With HSE06 hybrid DFT, we obtain for interstitial H near the interface of Al2SiO5 on GaN(0001) (0.3 Å into the GaN from interface 2, the N face, (000-1), of GaN against Al2SiO5, bonded to 1 N at charge +1, bonded to 1 Si at charge -1) (remark: one site in one model; shallow levels aren't counted) an equilibrium charge state with EF = E_VBM of GaN of 1 e and a thermodynamically stable charge state at EF = E_CBM in GaN of -1 e. Calculations on a Ga vacancy near the interface of SiO2 on GaN(1-100) (1.5 Å into the GaN from interface 2, at a site bonded to 4 N) with HSE06 hybrid DFT (remark: one site in one model; shallow levels aren't counted; the defect moves or rebonds away from this site) yield an equilibrium charge state with EF = E_VBM of GaN of 3 e and a thermodynamically stable charge state at EF = E_CBM in GaN of -3 e. With r2SCAN meta-GGA, we obtain for an N vacancy near the interface of Si3N4 on the polar faces of GaN (6.0 Å into the GaN from interface 2, the N face, (000-1), of GaN against Si3N4, at a site bonded to 4 Ga) (remark: one site in one model; shallow levels aren't counted) an equilibrium charge state with EF = E_VBM of GaN of 1 e and a thermodynamically stable charge state at EF = E_CBM in GaN of 0.00 e. Calculations on (V_N + F) near the interface of GaN(0001) with overlying Al2O3 (6.2 Å from the Al2O3/N-face GaN(000-1) interface (interface 2), on the GaN side) with r2SCAN meta-GGA (remark: one site in one model; shallow levels aren't counted) yield an equilibrium charge state with EF = E_VBM of GaN of 2 e and a thermodynamically stable charge state at EF = E_CBM in GaN of 0.00 e.